r2SCAN+rVV10 run on amorphous SiO2 with 1.4 free OH per nm², ligand transfer O* + CCl4 → O-CCl3* + Cl*, which hands Cl to a top Si atom (originally bonded to 4 O), 1.45 nm² cell (remark: one patch of a glass that a learned potential made; the saddle may be that of another motion; the site is in a strained three-membered ring; the surface is metastable, as it has a lower form) finished: QTAIM charge of the reacting Si atom in the transition state = 3.28 e, QTAIM charge of the reacting O atom in the transition state = -1.64 e, QTAIM charge of the reacting C atom in the transition state = 0.51 e, QTAIM charge of the reacting Cl atom in the transition state = -0.79 e
r2SCAN+rVV10 run on (0001) face of beta-Si3N4 bearing 6.0 fluorine atoms and 6.0 NH groups per square nanometer, etch step (*N)2(*NH)SiF + HCl(g) → (*N)2SiClF···*NH2 (HCl adding across the Si-N back bond (to *NH)), simulation cell of 1.50 nm² (remark: charges from the smooth valence density) finished: partial charge (Bader) on the reacting silicon at the transition state = 3.12 e, partial charge (Bader) on the reacting nitrogen at the transition state = -1.85 e, partial charge (Bader) on the reacting chlorine at the transition state = -0.73 e, partial charge (Bader) on the reacting hydrogen at the transition state = 0.54 e